Computed values

- loss of one O atom from adsorbed MoO(CH₂CHCHCH₂) to the Mo(110) surface, leaving Mo(CH₂CHCHCH₂)* and O*: harmonic transition-state theory on r2SCAN+rVV10//rev-vdW-DF2 (remark: the same calculation in rev-vdW-DF2 missed its lab check on barriers; no saddle was found on the path) log10 of the backward rate constant in s⁻¹ (300 °C, per site at unit coverages) 7.1